{"formula": "baddeleyite-type HfO2", "case": "C incorporated on the O sublattice complexed with Sn incorporated on the Hf sublattice, O site, CN = 3 (Hf), d_avg = 2.08 Å, M = 0 μB (q = +2), 1 μB (q = +1), metastable at q = +1", "xc": "HSE06", "remark": "it has rearranged away from the named sites; one charge is never the lowest (negative U); the host also self-traps holes; such values missed their lab check", "photoluminescence linewidth at 0 K for recombination of a valence-band hole with the defect in charge state +1 [eV]": 0.48}
{"formula": "Si", "case": "substitutional S complexed with O in an interstitial position, M_tot = 1 μ_B at q = +1, M_tot = 0 μ_B at q = 0, metastable state at q = 0", "xc": "HISS", "remark": "such values missed their lab check", "photoluminescence linewidth at 0 K for recombination of a valence-band hole with the defect in charge state 0 [eV]": 0.09}